Computed values

## one W atom on defective free-standing monolayer 1H-MoS2 (a single V_S in the upper face) under 4% biaxial tension, at the highest point of the minimum-energy path through the sheet
r²SCAN+rVV10 results
deformation energy of the sheet: 3.20 eV

## lone Ti atom on a substrate-free pristine 1T-PtSe2 single layer, at the highest point of the minimum-energy path through the sheet
r²SCAN+rVV10 results
deformation energy of the sheet: 3.59 eV

## lone V atom on a substrate-free pristine 1T-PtSe2 single layer, at the highest point of the minimum-energy path through the sheet
r²SCAN+rVV10 results
deformation energy of the sheet: 2.22 eV

## lone Cs atom on a one-layer-thick, defect-free h-BN membrane without a substrate, at the highest point of the minimum-energy path through the sheet
r²SCAN+rVV10 results
deformation energy of the sheet: 14.20 eV

## one In atom on a free-standing trigonal-prismatic (1H) WSe2 monolayer missing two adjacent Se atoms from its upper face, at the highest point of the minimum-energy path through the sheet
r²SCAN+rVV10 results
deformation energy of the sheet: 5.62 eV

## isolated Ga atom on a suspended pristine 1H-TaS2 monolayer, at the highest point of the minimum-energy path through the sheet
rev-vdW-DF2 results
deformation energy of the sheet: 5.28 eV

## Mn/1H-MoSe2 free-standing monolayer with one Se2 double vacancy, both Se atoms of a column removed (one Mn atom), at the highest point of the minimum-energy path through the sheet
r²SCAN+rVV10 results
remark: the top is a crossing of two electronic states
deformation energy of the sheet: 3.24 eV

## isolated V atom on a suspended pristine 1H-NbS2 monolayer, at the highest point of the minimum-energy path through the sheet
rev-vdW-DF2 results
deformation energy of the sheet: 4.74 eV

## single Co adatom on a free-standing h-BN monolayer containing a divacancy, at the highest point of the minimum-energy path through the sheet
r²SCAN+rVV10 results
deformation energy of the sheet: 0.79 eV

## one Ir atom on free-standing pristine monolayer 1T-PtS2, at the transition state for passing through
r²SCAN+rVV10 results
deformation energy of the sheet: 6.31 eV

## Y single atom + 21.8° 5/7 tilt GB (B-B bonds) in free-standing h-BN monolayer, at the highest point of the minimum-energy path through the sheet
r²SCAN+rVV10 results
deformation energy of the sheet: 11.48 eV

## single Pd atom on free-standing ML 1T-PtS2 with a top-bottom S vacancy pair at the shortest possible separation, at the highest point of the minimum-energy path through the sheet
r²SCAN+rVV10 results
deformation energy of the sheet: 2.68 eV

## one Re atom on freestanding graphene with a single C vacancy surrounded by 3 substitutional N atoms in place of its rim atoms, at the highest point of the minimum-energy path through the sheet
r²SCAN+rVV10 results
deformation energy of the sheet: 4.17 eV

## isolated Ni atom on suspended defect-free single-layer 2H-WSe2, strained 4% biaxially in tension, at the highest point of the minimum-energy path through the sheet
r²SCAN+rVV10 results
deformation energy of the sheet: 1.73 eV

## isolated Pt atom on suspended defect-free single-layer 2H-MoS2, strained 2% biaxially in tension, at the highest point of the minimum-energy path through the sheet
r²SCAN+rVV10 results
deformation energy of the sheet: 6.26 eV

## one Cu atom on free-standing pristine monolayer 1H-WSe2, at 6% biaxial tension, at the transition state for passing through
r²SCAN+rVV10 results
deformation energy of the sheet: 1.95 eV